DFT results

According to r2SCAN+rVV10, the (100) surface of CuIn2AsTe2 (I-4m2) has an energy of adsorption of H2O using the density functional chosen for this attempt of -1.06 eV.

At the r2SCAN+rVV10 level, tetragonal ordered InSb0.75As0.25 (I-42m) shows an energy of adsorption of H2O using the density functional chosen for this attempt of -0.79 eV.